Simulation summary

Compound, Space group, Case, Theory, Density of states within about 0.4 eV of the Fermi energy [states/eV per atom]
trigonal VPtS₃Se, P3m1, spin-restricted, TM, 0.459